First-principles data

crystal  space group  case  theory  result
Cu3Mg16O19  P1  -  r2SCAN+U  incompressibility 167 GPa
LiHgSn₂P₂  P3̄m1  face: (0 0 1)  r2SCAN, with faces that a learned potential relaxed and DFT didn't  E_f (5 nm NP, from slabs relaxed by MLIP, not DFT) -0.075 eV atom⁻¹
YPtSbO₆  P3̄1c  -  HSE  calculated bandgap 4.21 eV
CsNb₃₀C₁₇O₆  C2/m  -  r²SCAN  enthalpy of formation -0.98 eV atom⁻¹
Li₂SnTe₃  C2/m  -  r2SCAN+rVV10  total magnetic moment per atom 0.00 μ_B/atom
LaCo₂Al₂  P4/nmm  (001) surface plane  r²SCAN  surface energy γ 0.43 J/m^2
In₃GaSe₃  Pnnm  -  r2SCAN+rVV10  enthalpy of formation -0.54 eV atom⁻¹
Cd₁₄TiTe₁₆  P4̄2m  (103) surface plane  r2SCAN+rVV10  IP 5.07 eV
Nb₃Al₂C₂  P6̄m2  -  r²SCAN  total magnetic moment per atom 0.00 μ_B/atom
Ga₂Ge₂O₇  P2₁/c  -  r²SCAN  rigidity modulus 78 GPa; elastic modulus 199 GPa
BiSb₂AsO₆  P1̄  -  HSE  calculated bandgap 3.46 eV
InAs₃O₆  P2₁  -  r²SCAN  rigidity modulus 11 GPa; elastic modulus 27 GPa
Ag2HgSnTeS3  Cm  (010) surface  r2SCAN+rVV10  surface energy γ 0.46 J/m^2
Rb16K15InO8Cl16  Cm  (010) surface  r2SCAN+rVV10  IP 2.74 eV
SrV₁₁As₈O₃₅  P4  -  r2SCAN+U  enthalpy of formation -2.08 eV atom⁻¹
Lu₂AgGa  Fm3̄m  (211) surface plane  r²SCAN  surface energy γ 1.35 J/m^2